DFT results

HSE06 predicts that BaCa8As2P4 (P1) (remark: doubtful: it includes the strain energy of another functional's geometry) has a mixing enthalpy with respect to R-3 BaCa8As6 and R-3 BaCa8P6 of 1.645 meV/atom.